DFT-r2SCAN gives Mg on Si's site next to a vacancy of N in beta-Si3N4 (space group P63/m) (charge +1, on the N site with 3 Si at 1.73 Å) an avg. Bader charge (2 N sites, 3.3 Å from defect center) of -2.30 e, an avg. Bader charge (2 N sites, 3.5 Å from defect center) of -2.30 e and a q_Bader(N) for one atom 3.7 Å from the defect center of -2.29 e.
DFT-r2SCAN gives a tin substitutional on gallium neighboring a nitrogen self-interstitial (Sn_Ga–N_i) in hexagonal GaN (in the q = 0 charge state) a q_Bader(N) for one atom 1.0 Å from the defect center of -1.19 e, a q_Bader(N) for one atom 1.5 Å from the defect center of -1.19 e, a q_Bader(N) for one atom 2.4 Å from the defect center of -1.59 e, a q_Bader(N) for one atom 2.5 Å from the defect center of -1.61 e, a partial charge q from Bader analysis of one Ga atom 2.5 Å away from the defect center, the lower in signed value of 2 types there of 1.60 e and a Bader charge of one Ga atom 2.5 Å from the defect center (higher value of the 2 types at that distance) of 1.70 e.
r²SCAN on r²SCAN+rVV10 geometries gives an N atom (in a molecule with no bond to the surface; bonded to 2 C and Si; accepting an H bond from O) of intact adsorbed SiH(NMe2)3 on α-cristobalite SiO2(101) with 4.9 single silanols per nm² (coverage 0.61 per nm²) a ground-state Bader charge of N of -1.51 e, a Bader charge on N in the core-hole state, including the charge of the hole of -1.31 e and an adsorbate Bader electron gain in the core-hole state (overstates charge transfer) of 0.11.
r²SCAN on r²SCAN+rVV10 geometries gives an N atom (in C6H19AlN3; bonded to H, 2 C and Al) of reacted Al(NMe2)3 (turned into C6H19AlN3 (with H from the slab, on Si)) on Si(100)-(2×1), with one H on each dimer atom (coverage 0.85 per nm²) (remark: other products may be lower) a ground-state Bader charge of N of -1.31 e, a Bader charge on N in the core-hole state, including the charge of the hole of -1.28 e and an adsorbate Bader electron gain in the core-hole state (overstates charge transfer) of 0.17.
r²SCAN on r²SCAN+rVV10 geometries gives an N atom (in C3H9HfNO; bonded to 2 C and Hf) of the adsorbed product of the step (O)2Hf(NEtMe)2* + H2O → (O)2Hf(NEtMe)(OH)* + HNEtMe (earlier: Hf(NEtMe)4 binds at O-H and loses NEtMe as HNEtMe, then the grafted group loses NEtMe as HNEtMe to another O-H) on hydroxylated monoclinic HfO2(-111) surface (2.3 terminal OH/nm², 2.3 bridging OH/nm²) (areal coverage of 0.76 per square nanometer) (remark: the product may have lower forms) a ground-state Bader charge of N of -1.30 e, a Bader charge on N in the core-hole state, including the charge of the hole of -1.20 e and an adsorbate Bader electron gain in the core-hole state (overstates charge transfer) of 0.22.